Calculated properties

[r2SCAN meta-GGA] elemental silicon-I, Ge–Te defect pair (Ge_Si–Te_Si), charge state +2 (remark: such values missed their lab check; one k-point can split like atoms by about 0.3 eV; the frozen core may make Si's shifts 10 to 20% too large): initial-state Si 2p binding-energy shift from the perfect crystal (mean over 3 atoms 3.0 Å from the defect's centre) = 0.70 eV, initial-state Si 2p binding-energy shift from the perfect crystal (mean over 3 atoms 3.3 Å from the defect's centre) = 1.31 eV, initial-state Si 2p binding-energy shift from the perfect crystal (mean over 4 atoms 4.0 Å from the defect's centre) = 0.54 eV, initial-state Si 2p binding-energy shift from the perfect crystal (mean over 2 atoms 4.1 Å from the defect's centre) = 0.63 eV, initial-state Si 2p binding-energy shift from the perfect crystal (mean over 3 atoms 4.8 Å from the defect's centre) = 0.45 eV, initial-state Si 2p binding-energy shift from the perfect crystal (one atom 5.1 Å from the defect's centre) = 0.61 eV